Computed values

MnFe$_{4}$S$_{7}$ (C2) by r²SCAN → highest magnetic moment on any atom 4.04 μ_B, magnetisation μ$_{0M}$ 0.00 T